Computed values

BeGeAs₂ (space group I4̄2d, #122) / r2SCAN / ΔH_f -0.24 eV atom⁻¹